Simulation summary

Within r²SCAN+rVV10 shifted to the HSE06 gap, triclinic C$_{18}$H$_{26}$N$_4$O$_{10}$S$_2$ (No. 2) is found to have a refractive index at 589 nm (at 21° from a) of 1.65, a refractive index at 589 nm (at 39° from c) of 1.79 and a refractive index at 589 nm (at 53° from c) of 1.86.

Within r²SCAN+U+rVV10 shifted to the HSE06 gap, monoclinic Cl3 F1 V2 (No. 12) is found to have a refractive index at 589 nm (nearly perpendicular to the bc plane) of 1.76, a refractive index at 589 nm (along b) of 1.80 and a refractive index at 589 nm (at 3° from c) of 1.81.

Within r²SCAN+U shifted to the HSE06 gap, Mn6O11F (P1) is found to have a refractive index at 589 nm (at 35° from a) of 3.29, a refractive index at 589 nm (at 40° from b) of 3.11 and a refractive index at 589 nm (at 22° from c) of 3.79.

Within r²SCAN shifted to the HSE06 gap, KAgPu2S4 (Cmcm) is found to have a refractive index at 589 nm (along a) of 2.32, a refractive index at 589 nm (along b) of 2.43 and a refractive index at 589 nm (along c) of 2.68.

Within r²SCAN shifted to the HSE06 gap + spin-orbit coupling, rhombohedral C2 Na2 O6 Pb1 (No. 148) is found to have a refractive index at 589 nm (across c) of 1.84 and a refractive index at 589 nm (along c) of 1.68.

orthorhombic GdTaO$_4$ (gadolinium tantalate) (No. 36) was studied in r²SCAN shifted to the HSE06 gap, where its refractive index at 589 nm (along a) equals 2.14, its refractive index at 589 nm (along b) equals 2.13 and its refractive index at 589 nm (along c) equals 2.10.

Within r²SCAN+rVV10 shifted to the HSE06 gap, tetragonal Be1 Li1 Rb1 Te2 (No. 119) is found to have a refractive index at 589 nm (across c) of 2.48 and a refractive index at 589 nm (along c) of 2.42.

trigonal Cl6 Na1 Rb2 Rh1 (No. 164) was studied in r²SCAN+rVV10 shifted to the HSE06 gap, where its refractive index at 589 nm (across c) equals 1.82 and its refractive index at 589 nm (along c) equals 1.81.

tetragonal NbOF$_3$ (niobium oxytrifluoride) (No. 113) was studied in r²SCAN+rVV10 shifted to the HSE06 gap, where its refractive index at 589 nm (across c) equals 1.70 and its refractive index at 589 nm (along c) equals 2.09.

tetragonal lanthanum oxychloride was studied in r²SCAN shifted to the HSE06 gap, where its refractive index at 589 nm (across c) equals 2.00 and its refractive index at 589 nm (along c) equals 1.97.

monoclinic Li3 Pu1 Se6 Y2 (No. 12) was studied in r²SCAN shifted to the HSE06 gap, where its refractive index at 589 nm (nearly perpendicular to the ab plane) equals 2.37, its refractive index at 589 nm (at 16° from a) equals 2.54 and its refractive index at 589 nm (at 16° from b) equals 2.54.

calcium sulfite hemihydrate (Ca$_2$(SO$_3$)$_2$·H$_2$O) was studied in r²SCAN shifted to the HSE06 gap, where its refractive index at 589 nm (along a) equals 1.66, its refractive index at 589 nm (along b) equals 1.65 and its refractive index at 589 nm (along c) equals 1.70.

Within r²SCAN shifted to the HSE06 gap, orthorhombic Fr3 H7 Os1 (No. 42) is found to have a refractive index at 589 nm (along a) of 1.99, a refractive index at 589 nm (along b) of 2.03 and a refractive index at 589 nm (along c) of 1.98.

Within r²SCAN+rVV10 shifted to the HSE06 gap, hexagonal InF (indium monofluoride) (No. 176) is found to have a refractive index at 589 nm (across c) of 2.93 and a refractive index at 589 nm (along c) of 5.22.

Within r²SCAN+rVV10 shifted to the HSE06 gap, orthorhombic C$_3$H$_7$NO$_2$ (No. 19) is found to have a refractive index at 589 nm (along a) of 1.52, a refractive index at 589 nm (along b) of 1.64 and a refractive index at 589 nm (along c) of 1.55.

triclinic Ag1 F6 Mo1 (No. 2) was studied in r²SCAN+U shifted to the HSE06 gap, where its refractive index at 589 nm (at 40° from a) equals 1.83, its refractive index at 589 nm (at 6° from b) equals 1.95 and its refractive index at 589 nm (at 44° from c) equals 2.06.